With r2SCAN meta-GGA, we obtain for a Ga atom (bonded to 4 O; 3.40 Å from the defect) (the lower in coupling of 2 such) at an O vacancy holding one H (charge -1; as H on metal; the missing O was bonded to 2 In, 1 Ga and 1 Zn; nearest metals In at 2.1 Å, Zn at 2.1 Å, Ga at 2.3 Å, In at 2.9 Å and Ga at 3.4 Å) in amorphous 2:3:1 indium-gallium-zinc oxide (remark: such values missed their lab check; a learned potential made the glass; it may ionize in a larger cell; metals trap two of the electrons, and in HSE06 such forms are almost never as stable as charge +1) a quadrupole coupling C_Q of ⁷¹Ga of -13.2 MHz and a field-gradient asymmetry η of 0.73.
With r2SCAN-D4/SMD//B3LYP-D4, we obtain for Si-H bond oxidation by H2O2 with NH3 in aqueous solution, SiH2(GeH3)-H cluster model of SiGe (+3 explicit H2O, [preassociated etchant] = 1 M, stepwise oxidation) (remark: this method missed its lab check; the change with temperature is unreliable) a log10 of the Eyring rate per bond in s⁻¹ (80 °C, 1 mol/L of preassociated etchant) of 1.7.
Calculations on 3C-SiC (space group F-43m) with 1.56% of the Si atoms replaced by O (7.6×10²⁰ cm⁻³) (periodic neutral dopants on C_2v sites, pristine r2SCAN cell, no SOC) with LAK on r2SCAN geometries (remark: not checked against measurements) yield a magnetic moment per dopant of 2 μB, a magnetic moment on O of 0.13 μB and a magnetic moment on O's neighbors of 0.81 μB.
Calculations on a parallel bilayer of H-WTe2 on SnS2 midway between AbC AbA and AbC BcB stacking (anion positions in capital letters, lowest plane first, strained to remove the lattice mismatch) with DFT-LDA (remark: not checked against measurements; rough, as the gap is nearly or fully closed) yield an energy relative to AbC AbA stacking of 16.83 meV per unit cell, an interlayer spacing between the facing atomic planes of 3.185 Å and an electrostatic potential step (vacuum above minus below) of 314.9 mV.
With r2SCAN+rVV10//rev-vdW-DF2, we obtain for the reaction SiCl* + H* → HCl* + Si* on Ni-terminated δ-Ni2Si(100) (axes b < a < c) precovered with 15.3 Si per nm² (1.05 nm² surface supercell) (remark: the same calculation in rev-vdW-DF2 missed its lab check on clean surfaces' barriers; the surface itself rearranges; the barrier may be too high, as the path starts above the reactants' lowest state) an activation barrier from the separately adsorbed reactants of 1.95 eV.
Calculations on the P–C complex (P(C)–C(i)) in 4H-silicon carbide (C_h site, net magnetic moment 0 μB when the charge is +1 and 1 μB when it is 0) with HSE06 hybrid DFT (remark: may be a broken-symmetry spin state; it has rearranged away from the named sites; the carrier moves to other atoms on the way, and a lower barrier may exist; such barriers missed their lab check, and real ones can be far lower) yield a classical capture barrier from the configuration-coordinate curves (hole capture at charge 0) of 1.15 eV and a Marcus capture barrier (hole capture at charge 0) of 0.42 eV.
Calculations on an ordered substitutional alloy with Fe occupying 1/16 of the Mo sites in molybdenum [Im-3m, cubic] (charge-neutral Mo15Fe cell with Pm-3m symmetry, uniaxial tensile loading along [100], all other stress components relaxed to zero) with r2SCAN meta-GGA yield a transverse strain (perpendicular to the load and to [010], at 1% tensile strain) of -0.3 %, a transverse strain (perpendicular to the load and to [010], at 2.5% tensile strain) of -0.6 %, a transverse strain (perpendicular to the load and to [010], at 5% tensile strain) of -1.3 %, a transverse strain (perpendicular to the load and to [010], at 7.5% tensile strain) of -1.9 %, a transverse strain (perpendicular to the load and to [010], at 10% tensile strain) of -2.6 % and a transverse strain (perpendicular to the load and to [010], at 11.2% tensile strain) of -3.0 %.
Calculations on CH3CHC* dissociation to CH2CHC* + H* on the Ti5Si3(0001) surface exposing both Si and Ti with harmonic transition-state theory on r2SCAN+rVV10//rev-vdW-DF2 (remark: the same calculation in rev-vdW-DF2 missed its lab check on barriers; run without spin, with rev-vdW-DF2's change with spin added; the program warned about an electronic state; the barrier may be too low, as DFT didn't follow the whole path) yield a log10 of the forward rate constant in s⁻¹ (200 °C) of 7.2, a log10 of the forward rate constant in s⁻¹ (300 °C) of 8.2, a log10 of the forward rate constant in s⁻¹ (400 °C) of 9.0 and a log10 of the backward rate constant in s⁻¹ (300 °C, per site at unit coverages) of -1.6.
With r2SCAN+rVV10, we obtain for the removal of one surface atom as CF2(g) on diamond(100)-(2×1), with one H on each dimer atom, after replacing 4.0 H per nm² by F (surface unit cell of 1.01 nm²) (remark: not checked against measurements; an upper bound) a removal energy (at the easiest site found, with any ligands taken from the surface) of 8.82 eV.
Calculations on La on Hf's site next to interstitial H in monoclinic HfO2 [P21/c] (in its lowest form at each charge) with HSE06 hybrid DFT (remark: not checked against measurements) yield a change in formation energy at a hydrostatic volume change of -1.5% (charge -2, Fermi level at the valence band top) of 313 meV, a change in formation energy at a hydrostatic volume change of +1.5% (charge -2, Fermi level at the valence band top) of -280 meV, a change in formation energy at +2% biaxial strain in the (001) plane (charge -2, Fermi level at the valence band top) of -524 meV, a change in formation energy at -1% strain under uniaxial stress along [100] (charge -2, Fermi level at the valence band top) of 124 meV and a change in formation energy at +1% strain under uniaxial stress along [100] (charge -2, Fermi level at the valence band top) of -129 meV.
With r2SCAN-D4//ωB97X-D3(BJ), we obtain for the gas-phase oxidative addition Ru(Me-amd)2(CO) + HI → RuH(Me-amd)2I(CO) (Me-amd: N,N'-dimethylacetamidinate) (remark: the same calculation in ωB97M-V missed its lab check on transition metals' reaction enthalpies; the path may end in a higher isomer of the product) a reaction enthalpy at 298 K of -101.1 kJ/mol.
Calculations on Ge on Zr's site next to Sc on Zr's site in monoclinic ZrO2 [P21/c] (charge 0, spin 1/2, about C1 symmetry, nucleus: Zr with 7 O at 2.04 to 2.32 Å, 3.68 Å from the atom with the most spin) with HSE06 hybrid DFT (remark: a lower, rearranged state exists; the isotropic part lacks core polarization) yield an axial ⁹¹Zr hyperfine coupling b (A∥ = a + 2b) of -1.10 MHz.
With r2SCAN+rVV10, we obtain for the ligand transfer F* + TiBr4 → Br* + TiFBr3, which hands Br to a top La atom (originally bonded to 9 F) on LaF3(0001) (1.33 nm² cell) a zero-point correction to the adsorption energy before reaction of 0.02 eV.
Calculations on a (100) superlattice of anatase TiO2 and ZrO2 (3 and 1 cation planes in turn, stress-free, space group P21/m, the ideal anatase cell's axes) with GGA-PBEsol (remark: the same calculation in r2SCAN+rVV10 missed its lab check) yield a soft-mode frequency along a of 115 cm-1, a soft-mode frequency along b of 36 cm-1, a soft-mode frequency along c of 115 cm-1, a soft-mode share of the ionic permittivity along a of 0.53, a soft-mode share of the ionic permittivity along b of 0.19 and a soft-mode share of the ionic permittivity along c of 0.15.
With rev-vdW-DF2, we obtain for a single Pd adatom on α-cristobalite SiO2(101) with 4.9 F per nm² (unreacted with the surface) (remark: the same calculation in r2SCAN+rVV10 missed its lab check; an atom lies within the surface) a binding energy against the free atom (positive if bound) of 0.60 eV.
Calculations on vacancy-mediated migration of K in iridium monosilicide [Pnma, orthorhombic] (Si sublattice, paired with V_Si, lattice parameters b < a < c) with RPBE on r2SCAN geometries (remark: not checked against measurements; may not be converged with the cell's size; the host rearranges differently round the pair and the lone vacancy; in the lowest pair an atom of Ir has filled the Si vacancy and left its own site empty) yield a solute-vacancy binding energy (positive if they attract) of 2.24 eV.
With harmonic transition-state theory on optB88-vdW//rev-vdW-DF2, we obtain for the reaction MoF5* → MoF4* + F* on Si-terminated tetragonal MoSi2(112) precovered with 16.9 Si per nm² (1.24 nm² cell) (remark: the same calculation in rev-vdW-DF2 missed its lab check on clean surfaces' barriers; the layer has a lower arrangement that the search missed; the surface itself rearranges; counts from the reactant's rearranged layer; no saddle, as the path falls straight to the products; may be too fast, as any rise to the separated fragments isn't counted) a log10 of the reaction probability per collision from the gas (300 °C) of 0.0.
With r2SCAN meta-GGA, we obtain for the B–P complex (B(Ga)–P(N)) in wurtzite gallium(III) nitride [P63mc, hexagonal] (charge state 0, Cs symmetry) a mean distance from B to 3 N neighbours (for the defect's B) of 1.641 Å and a net spin moment of 0 μB.
With r2SCAN with HSE06 band edges, we obtain for Al at an interstitial site in zirconium orthosilicate [I41/amd, tetragonal] (remark: a lower state may be missing) a zero phonon line (hole capture at charge +1) of 4.50 eV, a relaxation energy (hole capture at charge +1) of 2.24 eV, a mean phonon energy (hole capture at charge +1) of 67 meV, a classical barrier to nonradiative capture (hole capture at charge +1) of 0.57 eV and an emission width at 300 K (hole capture at charge +1) of 0.98 eV.
With r2SCAN+rVV10, we obtain for the etch step *Al + *OH + HF(g) + HF(g) → *Al-F + HF(g) + H2O(g) (HF turning OH into H2O, with a second HF as the proton's relay) on hydroxylated α-Al2O3(1-102) with 4.1 terminal and 4.1 bridging OH per nm² (1.22 nm² supercell) a highest occupied level of the slab (before the step, relative to vacuum) of -6.53 eV, a lowest unoccupied level of the slab (before the step, relative to vacuum) of -1.34 eV, a highest occupied level of the slab (after the step, with any gaseous product gone, relative to vacuum) of -6.78 eV and a lowest unoccupied level of the slab (after the step, with any gaseous product gone, relative to vacuum) of -1.58 eV.
Calculations on a free-standing (0001) nanofilm (thickness 1.32 nm) of niobium disilicide [P6222, hexagonal] (6-atomic-layer film with current flowing along [10-10] at 300 K) with PBEsol + non-self-consistent spin-orbit coupling on rescaled r2SCAN geometries (remark: not checked against measurements) yield a ballistic conductance per width of 7.25 G₀/nm, a ballistic conductance per cross-sectional area of 0.428 ×10¹⁵ S/m², a ratio to the bulk's ballistic conductance per area of 1.23 and a ratio to the bulk's conductivity (at the same constant relaxation time) of 0.849.
Calculations on cleavage through a sheet of interstitial O in the (111) plane of Rh [Fm-3m] (4.0 O per nm² or 1 per 4 primitive cells of the plane, neutral cell, cut between atomic planes 2.19 Å apart) with RPBE on rescaled r2SCAN geometries (remark: not checked against measurements; may be of another magnetic state) yield a change in the relaxed work of separation per O atom (its segregation energy from the crystal to the new surface, negative if it embrittles) of -3.21 eV, a relative change in the relaxed work of separation (from the pure crystal's) of -54.8 % and a relaxed work of separation (both faces together) of 1.654 J/m².
With r2SCAN-D4//ωB97X-D3(BJ), we obtain for the gas-phase dissociative ionization e⁻ + Zr(SiH3)(NMe2)3 → Zr(SiH3)(NMe2)2 + NMe2⁺ (rearranged) + 2 e⁻ (remark: not checked against measurements) a thermochemical threshold energy at 0 K of 9.77 eV.
With r2SCAN meta-GGA, we obtain for H_i in a-Sn-Zn-O (Sn:Zn = 1:2) (remark: a learned potential made the glass; not checked against measurements; the RPA puts such levels lower in energy) a standard deviation over samples of the transition level (+1/-1, between each charge's most stable site, counting only the hydride at -1) of 0.10 eV.
With r2SCAN+rVV10, we obtain for the reaction O-H* + O-GaEt2* → (O)2GaEt* + C2H6 (later ligand exchange; following O-H* + GaEt3 → O-GaEt2* + C2H6; the grafted Ga is bonded to one O and one OH of the surface) on hydroxylated bixbyite In2O3(111) with 3.4×10¹⁴ cm⁻² bridging OH groups (surface cell area 1.78 nm²) (remark: this method missed its lab check on barriers; a lower path may exist) an activation barrier of 1.79 eV and a reverse barrier (from the adsorbed products) of 1.31 eV.
With PBE0-D3(BJ)/SMD//B3LYP-D4, we obtain for the Si-N cleavage reaction in the SiN_x wet etch by aqueous NH3 (model cluster Si(NHSiH3)3-NH2) (plus 3 explicit H2O, etchant conc. 1 M, proceeding associatively) (remark: this method missed its lab check; ωB97M-V's Si-N barriers are far below those from measured etch rates) a Gibbs energy barrier at 25 °C (largest rise from the reactants or any minimum reached first) of 72.7 kJ/mol and a log10 of the Eyring rate per bond in s⁻¹ (25 °C, 1 mol/L of etchant) of 0.0.
With r2SCAN meta-GGA, we obtain for C on Al's site in Ga3AlP4 [P-43m] (an ordered alloy) a distance from the C atom to its nearest neighbour, P (charge +1) of 1.98 Å, a displacement of the C atom from the lattice site (charge +1) of 0.02 Å, a distance from the C atom to its nearest neighbour, P (charge 0) of 1.88 Å, a displacement of the C atom from the lattice site (charge 0) of 0.44 Å, a distance from the C atom to its nearest neighbour, P (charge -1) of 1.83 Å and a displacement of the C atom from the lattice site (charge -1) of 0.78 Å.
Calculations on a Hg-for-Ga substitution in zincblende gallium(III) phosphide (most favourable atomic arrangement for each defect charge) with r2SCAN meta-GGA (remark: not checked against measurements) yield an isotropic principal value of the elastic dipole (positive if it expands the crystal) (charge -1, Fermi level at the valence band top) of 4.5 eV.
Calculations on C at a Σ = 11 (332)[1-10] symmetric tilt GB in body-centred cubic W (most stable interstitial segregation site, A = 0.94 nm² per solute atom) with r2SCAN meta-GGA (remark: this method missed its lab check) yield a segregation energy from an interstitial site in bulk W (negative if bound) of -2.80 eV.
Calculations on the reaction Rh(CH2CHCH2)(CO)2* → Rh(CO)2* + CH2CHCH2* on Si-terminated MnP-type RhSi(011) (axes b < a < c) precovered with 7.6 Cl per nm² (1.58 nm² surface supercell) with optB88-vdW//rev-vdW-DF2 (remark: the same calculation in rev-vdW-DF2 missed its lab check on clean surfaces' barriers; the layer rearranges into a higher form than its reference, and a lower one may exist; the barrier may be too high, as the path starts above the reactants' lowest state) yield an activation barrier from the adsorbed reactant of 0.61 eV.
With PBEsol on r2SCAN geometries, we obtain for dissolved Ru in Ni2Al3 [P-3m1] (rich limits set by the pure elements or spontaneous vacancies, ignoring other compounds) (remark: the same calculation in r2SCAN missed its lab check; this route is in doubt) an equilibrium activation energy of diffusion by Ni vacancies, from its most stable site (Ni-rich) of 4.57 eV, an equilibrium activation energy of diffusion by Al vacancies, from its most stable site (Ni-rich) of 3.49 eV, an equilibrium activation energy of diffusion by Ni vacancies, from its most stable site (Al-rich) of 3.01 eV and an equilibrium activation energy of diffusion by Al vacancies, from its most stable site (Al-rich) of 7.11 eV.
Calculations on the gas-phase protolysis Ru(dmpd)2 + HI → Ru(dmpd)I + Hdmpd (Hdmpd: 2,4-dimethyl-1,3-pentadiene, dmpd: 2,4-dimethylpentadienyl) with ωB97M-V//ωB97X-D3(BJ) (remark: this method missed its lab check on transition metals' reaction enthalpies) yield a reaction enthalpy at 298 K of 58.4 kJ/mol, a Gibbs energy of reaction at 100 °C and 1 bar of 22.8 kJ/mol, a Gibbs energy of reaction at 200 °C and 1 bar of 14.2 kJ/mol, a Gibbs energy of reaction at 300 °C and 1 bar of 6.1 kJ/mol and a Gibbs energy of reaction at 400 °C and 1 bar of -1.7 kJ/mol.